| Formula | Case | Method | Remark | Reaction energy for chemisorption from the gas, with reaction at the surface (negative = exothermic) [eV] |
|---|---|---|---|---|
| SiH3(NMe2) adsorbed on chlorinated rutile TiO2(110), with 2.6 terminal Cl and 2.6 bridging Cl per nm² | coverage 0.87 per nm², reacted: split into SiC2H8N (on O) and H (on O), 1 Si-H bond opened | rev-vdW-DF2//r²SCAN+rVV10 | not checked against measurements; electrons probably enter the slab's conduction band, so it's sensitive to the cell and method; depends on the slab's thickness; other products may be lower | -1.52 |
| adsorbed HCOOH on a fluorinated wz-ZnO (10-10) surface carrying 11.9 F atoms per nm² | coverage 0.75 per nm², reacted: split into CHO2 (on Zn) and H (on O), 1 O-H bond opened | RPBE-D3//r²SCAN+rVV10 | not checked against measurements; the surface is metastable, as it has a lower form; other products may be lower | -0.68 |
| GaCl3 on a Si(100)-(2×1) slab whose dimer atoms each carry one H | coverage 0.85 per nm², reacted: 1 of its Cl on 1 Si, its Ga on 1 Si, inserted into a surface bond, and in the surface 1 Si-Si bond opened | ωB97M-V//r²SCAN+rVV10 | not checked against measurements; counts from the monomer, though the vapour can be largely dimers; other products may be lower | -0.85 |
| MoF6 adsorbed on bare α-Al2O3(0001) | coverage 0.73 per nm², reacted: split into MoF4 (on Al and O) and 2 × F (on Al), 2 Mo-F bonds opened | ωB97M-V//r²SCAN+rVV10 | not checked against measurements; other products may be lower | -3.94 |
| HNEtMe adsorbed on α-cristobalite SiO2(101) with 4.9 single silanols per nm² | coverage 0.61 per nm², reacted: C3H10N (with H from the surface, unbound) | HSE06-D3//r²SCAN+rVV10 | the same calculation in r2SCAN+rVV10 missed its lab check; other products may be lower | -0.96 |
| HBr adsorbed on bare Cu(100) | coverage 0.99 per nm², reacted: split into Br (on Cu) and H (on Cu), 1 Br-H bond opened | r²SCAN+rVV10 | this method missed its lab check; other products may be lower | -2.24 |
| Si2H6 adsorbed on bare Si0.5Ge0.5(100), with buckled dimers (p(2×2)) | coverage 0.82 per nm², reacted: split into SiH3 (on Si) and SiH3 (on Ge), 1 Si-Si bond opened | rev-vdW-DF2//r²SCAN+rVV10 | the same calculation in r2SCAN+rVV10 missed its lab check; one random arrangement of the alloy; other products may be lower | -1.89 |
| atomic N adsorbed on hydroxylated β-Ga2O3(010), with 5.8 terminal OH and 5.8 bridging OH per nm² | coverage 0.73 per nm², reacted: NOH (with OH from the surface, on Ga) | r²SCAN+rVV10 | not checked against measurements; other products may be lower | -1.70 |